DFT results

* Nb3Ru6Co2Ni (space group Pmm2), at 12 GPa: GGA-PBE N(E) within ~0.4 eV of EF 0.956 states/eV per atom
* MnCo (space group P4/mmm, #123), on the lattice of MnPd: PBE+rVV10L N(E) within ~0.4 eV of EF 1.589 states/eV per atom, spin polarisation in the vicinity of the Fermi level -56.16 %, largest single-site spin moment (m_max) 3.582 μ_B
* CsGa7 (space group R-3m, #166), +2% uniaxial strain along [0001]: DFT-LDA N(E) within ~0.4 eV of EF 0.207 states/eV per atom, strain-induced change in total energy 2.353 meV per atom, tension-positive uniaxial stress 1.659 GPa
* Al3Ga3N4As2 (space group Amm2, #38), at 5 GPa: r²SCAN N(E) within ~0.4 eV of EF 0.203 states/eV per atom
* Zr2S3Te (space group Pmn21, #31), -3% biaxial strain in the (010) plane, other dimensions held: rev-vdW-DF2 N(E) within ~0.4 eV of EF 0.417 states/eV per atom, strain-induced change in total energy 22.38 meV per atom, direction-averaged in-plane stress σip (positive for tension) -4.928 GPa
* MnFe2Pt4Ni5 (space group Pmmm, #47): r²SCAN N(E) within ~0.4 eV of EF 0.561 states/eV per atom, spin polarisation in the vicinity of the Fermi level -38.11 %, largest single-site spin moment (m_max) 3.807 μ_B
* Pt4GeSi3 (space group Cmc21, #36), +1% biaxial strain in the (001) plane: TPSS N(E) within ~0.4 eV of EF 0.269 states/eV per atom
* Ta3Nb3C2P4 (space group P-3m1), on the lattice of Ta3Nb3C2As4: rev-vdW-DF2 N(E) within ~0.4 eV of EF 0.758 states/eV per atom
* CaMg4Y (space group P-6m2, #187), +1.6% biaxial strain in the (0001) plane: WC N(E) within ~0.4 eV of EF 0.835 states/eV per atom, strain-induced change in total energy 3.321 meV per atom, direction-averaged in-plane stress σip (positive for tension) 1.243 GPa
* Hf3MoTi2N6 (space group C2/m): r²SCAN N(E) within ~0.4 eV of EF 0.407 states/eV per atom
* ZrW2MoSe8 (space group P-6m2): PBE+D3(BJ) N(E) within ~0.4 eV of EF 0.188 states/eV per atom
* LiInC12 (space group P6/mmm, #191): r²SCAN N(E) within ~0.4 eV of EF 0.215 states/eV per atom
* Hf2Zr2SnSe10 (space group R-3m, #166): GGA-PBEsol N(E) within ~0.4 eV of EF 0.334 states/eV per atom
* CoIr (space group P4mm, #99): PW91 N(E) within ~0.4 eV of EF 1.286 states/eV per atom, spin polarisation in the vicinity of the Fermi level -21.34 %, largest single-site spin moment (m_max) 1.788 μ_B
* Ti3V2Si3 (space group P63/mcm, #193), -3% biaxial strain in the (10-10) plane: GGA-PBEsol N(E) within ~0.4 eV of EF 0.634 states/eV per atom, strain-induced change in total energy 28.39 meV per atom, direction-averaged in-plane stress σip (positive for tension) -11.40 GPa
* SnPt3SSe7 (space group P3m1, #156): r2SCAN+rVV10 N(E) within ~0.4 eV of EF 0.164 states/eV per atom
* TaMoSe4 (space group P-3m1), +1.5% biaxial strain in the (0001) plane: PBE+D3(BJ) (remark: doubtful) N(E) within ~0.4 eV of EF 0.351 states/eV per atom
* Cd3Pr (space group R-3m, #166), +2% biaxial strain in the (0001) plane, other dimensions held: GGA-PBE (remark: doubtful) N(E) within ~0.4 eV of EF 1.377 states/eV per atom
* HfZrC2 (space group Cm, #8): DFT-LDA N(E) within ~0.4 eV of EF 0.154 states/eV per atom
* Mo3ReS8 (space group Imm2, #44), +1.5% uniaxial strain along [100], other dimensions held: rev-vdW-DF2 N(E) within ~0.4 eV of EF 0.262 states/eV per atom, strain-induced change in total energy 2.222 meV per atom, tension-positive uniaxial stress 2.341 GPa
* Fe3Co5Pt8 (space group Amm2): GGA-PBEsol N(E) within ~0.4 eV of EF 1.045 states/eV per atom, spin polarisation in the vicinity of the Fermi level -48.49 %, largest single-site spin moment (m_max) 2.930 μ_B
* orthorhombic palladium diselenide: rev-vdW-DF2 N(E) within ~0.4 eV of EF 0.587 states/eV per atom
* Ba3Ru2S7 (space group C2/m, #12), at 1 GPa: DFT-LDA N(E) within ~0.4 eV of EF 0.692 states/eV per atom
* ZrTi5N6 (space group C2/m, #12), +2% biaxial strain in the (001) plane, other dimensions held: r²SCAN N(E) within ~0.4 eV of EF 0.438 states/eV per atom, strain-induced change in total energy 15.30 meV per atom, direction-averaged in-plane stress σip (positive for tension) 12.16 GPa
* ZrHf2MoSi8 (space group C222, #21), on the lattice of ZrTi2MoSi8: RPBE N(E) within ~0.4 eV of EF 0.281 states/eV per atom
* TiHf2NbO8 (space group Pmmm, #47), +2.4% biaxial strain in the (100) plane: DFT-LDA (remark: doubtful) N(E) within ~0.4 eV of EF 0.277 states/eV per atom
* Ta2W3MoN6 (space group P3m1, #156), +1% biaxial strain in the (11-20) plane: r2SCAN+rVV10 N(E) within ~0.4 eV of EF 0.605 states/eV per atom
* CPb3 (space group Pm, #6), -3.6% uniaxial strain along [100]: GGA-PBE N(E) within ~0.4 eV of EF 0.372 states/eV per atom
* Mg6CdFeO8 (space group P4/mmm, #123), -0.5% biaxial strain in the (001) plane: GGA-PBE (remark: doubtful) N(E) within ~0.4 eV of EF 0.186 states/eV per atom, spin polarisation in the vicinity of the Fermi level -91.13 %
* NbW3S8 (space group Imm2, #44), -3% biaxial strain in the (010) plane, other dimensions held: r2SCAN+D3(BJ) N(E) within ~0.4 eV of EF 0.261 states/eV per atom, strain-induced change in total energy 32.97 meV per atom, direction-averaged in-plane stress σip (positive for tension) -10.08 GPa
* ReBiO4 (space group Cmcm, #63): rSCAN N(E) within ~0.4 eV of EF 0.230 states/eV per atom
* Mn2HgSn (space group Pmmm), +3% biaxial strain in the (100) plane: DFT-LDA N(E) within ~0.4 eV of EF 0.688 states/eV per atom, largest single-site spin moment (m_max) 3.880 μ_B